Q: What does r²SCAN+rVV10 give for a freestanding Al$_{2}$O$_{3}$ thin film with (001) surfaces and 6 cation layers derived from the bulk θ structure (C2/m) (indexed on a 11.8 × 2.9 × 5.6 Å cell, 2×1 cell, with 1 × (3 O replaced by 2 N) on each face per 34 Å² cell) (remark: not checked against measurements)?
A: The surface stress σ$_{s}$ parallel to the 5.81 Å side of the cell (+ tensile, − compressive) is -4.67 N/m, the surface stress ⊥ 5.81 Å cell edge (+ tensile, − compressive) is 7.43 N/m and the magnitude of the surface shear stress along the 5.81 Å cell edge is 0.17 N/m.